Relaxed structures from a DFT study of the reaction Si3H8* + Cl* → SiH3SiH2SiH2* + HCl* on Si-terminated CoSi2(111) precovered with 9.0 Cl per nm²

They can include metastable forms and reference structures, such as a clean host or a free molecule. Learned potentials proposed many of the starting structures, and made any amorphous part.

A slab (Cl10Co36Si72), relaxed in rev-vdW-DF2 with the first 54 atoms held:
118
Lattice="11.3475 0 0 -5.6737 9.8272 0 0 0 30" pbc="T T F"
Si 0 2.184 6
Si 3.783 2.184 6
Si 7.565 2.184 6
Si -1.891 5.46 6
Si 1.891 5.46 6
Si 5.674 5.46 6
Si -3.782 8.735 6
Si 0 8.735 6
Si 3.783 8.735 6
Co 1.891 1.092 6.772
Co 5.674 1.092 6.772
Co 9.456 1.092 6.772
Co 0 4.368 6.772
Co 3.783 4.368 6.772
Co 7.565 4.368 6.772
Co -1.891 7.643 6.772
Co 1.891 7.643 6.772
Co 5.674 7.643 6.772
Si 0 0 7.544
Si 3.783 0 7.544
Si 7.565 0 7.544
Si -1.891 3.276 7.544
Si 1.891 3.276 7.544
Si 5.674 3.276 7.544
Si -3.783 6.552 7.544
Si 0 6.552 7.544
Si 3.783 6.552 7.544
Si 1.891 1.092 9.088
Si 5.674 1.092 9.088
Si 9.456 1.092 9.088
Si 0 4.368 9.088
Si 3.783 4.368 9.088
Si 7.565 4.368 9.088
Si -1.891 7.643 9.088
Si 1.891 7.643 9.088
Si 5.674 7.643 9.088
Co 0 0 9.861
Co 3.783 0 9.861
Co 7.565 0 9.861
Co -1.891 3.276 9.861
Co 1.891 3.276 9.861
Co 5.674 3.276 9.861
Co -3.783 6.552 9.861
Co 0 6.552 9.861
Co 3.783 6.552 9.861
Si 0 2.184 10.633
Si 3.783 2.184 10.633
Si 7.565 2.184 10.633
Si -1.891 5.46 10.633
Si 1.891 5.46 10.633
Si 5.674 5.46 10.633
Si -3.782 8.735 10.633
Si 0 8.735 10.633
Si 3.783 8.735 10.633
Si 1.894 3.283 12.176
Si 5.678 3.28 12.176
Si 9.436 3.293 12.172
Si 3.787 6.541 12.181
Si 7.565 6.541 12.17
Si 0.011 6.559 12.178
Si -1.876 9.826 12.173
Si 1.886 9.825 12.178
Si 5.656 9.82 12.172
Co -0.026 2.19 12.92
Co -3.79 8.729 12.915
Co 3.799 2.19 12.953
Co 7.554 2.188 12.97
Co 5.682 5.449 12.985
Co -1.886 5.479 12.969
Co 1.894 5.458 12.974
Co 0.006 8.735 12.985
Co 3.775 8.725 12.965
Si 1.886 1.105 13.616
Si 5.67 1.089 13.742
Si 9.442 1.081 13.702
Si -0.008 4.374 13.701
Si 3.788 4.368 13.729
Si 7.58 4.37 13.728
Si 1.882 7.633 13.746
Si 5.671 7.636 13.696
Si -1.891 7.657 13.71
Si -3.815 8.779 15.148
Si -0.058 2.174 15.171
Si 3.813 2.193 15.235
Si 7.515 2.212 15.236
Si -1.858 5.513 15.247
Si 3.781 8.716 15.233
Si 1.84 5.439 15.254
Si 5.689 5.414 15.273
Si -0.021 8.728 15.277
Co 1.862 1.13 15.901
Co 9.45 1.046 16.049
Co -0.009 4.365 16.026
Co -1.921 7.725 16.041
Co 5.711 7.656 16.03
Co 5.687 1.113 16.093
Co 7.635 4.34 16.069
Co 3.805 4.357 16.064
Co 1.89 7.574 16.092
Si 1.867 3.229 16.522
Si 3.8 6.523 16.543
Si -3.761 6.593 16.511
Si 0.071 0.044 16.56
Si 7.553 0.016 16.557
Si 9.45 3.196 16.603
Si 3.618 0.054 16.68
Si 5.728 3.312 16.806
Si -0.055 6.553 16.774
Cl -0.519 3.656 18.224
Cl 7.902 5.348 18.221
Cl 1.993 8.535 18.247
Cl 4.94 0.654 18.268
Cl 8.736 1.538 18.28
Cl 2.75 4.014 18.304
Cl 4.892 7.109 18.322
Cl -2.814 8.316 18.252
Cl 5.747 3.442 18.923
Cl -0.178 6.573 18.881
